Simulation summary

GGA-PBEsol predicts that CoPtCu [P3m1] has a DOS near EF (about ±0.2 eV) of 0.927 states/eV per atom, an avg. Fermi velocity vF of 3.686 10⁵ m/s, a spin polarization ratio near the Fermi energy of -62.69 % and a maximum site-projected spin moment of 1.730 μB. Experimentally, Nb (Im-3m) has a C11 of 245.6 GPa (single crystal, 300 K), a C12 of 135 GPa (single crystal, 300 K) and a C44 of 28.73 GPa (bcc, single crystal, 300 K, adiabatic). SCAN predicts that body-centered cubic columbium has a DOS near EF (about ±0.2 eV) of 1.487 states/eV per atom, an avg. Fermi velocity vF of 5.729 10⁵ m/s, an elastic constant C11 of 253.8 GPa, an elastic constant C12 of 140.1 GPa and an elastic constant C44 of -0.32 GPa.